{"formula": "InAlSb2", "sg": "Pna21", "case": "interstitial H", "xc": "r2SCAN+rVV10, against HSE06's band edges", "defect's donor level, below the conduction-band bottom [eV]": 0.84, "defect's acceptor level, above the valence-band top [eV]": 0.38, "defect's deepest level, from the nearer band edge [eV]": 0.38, "formation energy of interstitial H⁺ at the valence-band top [eV]": 1.49}